Simulation summary

r²SCAN on r²SCAN+rVV10 geometries predicts that one H2O molecule in La2Si2O7 (amorphous) (remark: not checked against measurements; a learned potential made the glass; for the intact gas, which may also react with the glass; in some cells what the saddle joins is unconfirmed, or the barrier is only a lower bound for its path, or a lower path may be missing, or counted from a lower form of the glass, or a lower site may be missing, or the energy may include a settling of the glass) has an energy barrier for diffusion along the easiest path through the glass (highest point minus lowest-energy site, median of 5 supercells) of 1.84 eV.

r²SCAN+rVV10 gives one N2 molecule in amorphous Y2O3 (remark: not checked against measurements; a learned potential made the glass; in some cells the gas is partly an ion, which semilocal DFT favours, or a lower path may be missing, or counted from a lower form of the glass, or one of the path's saddles is unconfirmed, so the barrier may be too low) an energy barrier for diffusion along the easiest path through the glass (highest point minus lowest-energy site, median of 5 supercells) of 2.49 eV and a diffusion activation barrier ED with zero-point vibrational energy (deepest well to the highest point on the easiest path through the amorphous matrix, median for 5 cells) of 2.49 eV.

r²SCAN on r²SCAN+rVV10 geometries gives one Kr atom in InGaZnO4 (amorphous) (remark: not checked against measurements; a learned potential made the glass; in some cells a lower path may be missing, or the gas only turns or shifts at the saddle, or one of the path's saddles is unconfirmed, so the barrier may be too low, or the energy may include a settling of the glass) an energy barrier for diffusion along the easiest path through the glass (highest point minus lowest-energy site, median of 5 supercells) of 2.84 eV.

rev-vdW-DF2 on r²SCAN+rVV10 geometries gives one Kr atom in Al2SiO5 (amorphous) (at one cell's bottleneck, in a ring of 3 Al, 3 Si and 6 O atoms, centred 2.19 Å from the nearest atom of the undisturbed glass, closest contact Kr to O 2.56 Å) (remark: not checked against measurements; a learned potential made the glass; bonds of the glass change; counted from a lower form of the glass) a diffusion activation energy ED (maximum along the most favourable pathway through the glass, measured from the most stable site) of 2.63 eV.